DFT results

Task: estimate the r²SCAN+rVV10 result for initially bare amorphous Al2O3, after replacing 2.7 O per nm² by 2 Br each (1.11 nm² cell) (remark: a rebuilt layer, which a real surface needn't reach; from a provisional projection; one patch of a glass that a learned potential made).
Answer: average Br–Al ICOHP of added Br bonded to 1 Al -6.83 eV and mean BO(Br–Al) by ICOBI, added Br bonded to 1 Al 0.89